clean (0001) surface of cobalt, surface Co atom (bonded to 9 Co, and to Cl of the adsorbate; 0.1 Å above the adsorbate-free surface's top heavy atom; one of 4 alike) beside intact adsorbed ZrCl4, coverage 1.19 per nm²; r2SCAN ΔSCF on r2SCAN+rVV10 geometries (remark: its lab check passed, but had no case like this; about the mean of a spin-split line); ΔBE(Co 2p3/2) vs. the substrate peak -0.18 eV; Co 2p3/2 BE shift from the substrate line (initial-state part only) -0.18 eV; ΔBE_final(Co 2p3/2) vs. substrate peak 0.00 eV